Computed values

At the DFT-HSE06 level, a neutral missing gallium atom in a sheet of FGaS (48-atom cell) (remark: doubtful) shows a valence band maximum below the vacuum level of 7.60 eV.